| Crystal | Case | Method | Remark | I$_{IR}$ per cell (in-plane, x + y) [km/mol] |
|---|---|---|---|---|
| α-cristobalite SiO$_2$(101) surface with 4.9 OCH$_3$/nm² | band of the Si-O stretch of O bonded to C and Si (mixed with the O-C stretch of CH3 bonded to O; motion of the slab's own bonds; 8 modes per cell), 1.6 nm² supercell | DFT (PBEsol) | not checked against measurements; less sure, as it couples to atoms that were held; rough, from few k-points | 440 |